Computed values

When a two-dimensional crystal of BSb is calculated with r²SCAN, the ionization energy is 4.66 eV. When monoclinic InGa$_3$Se$_4$ in Cm (ε$_{biax}$ = -1.6% in the (100) plane) is calculated with rev-vdW-DF2, the mean electron effective mass is 0.10 m_e.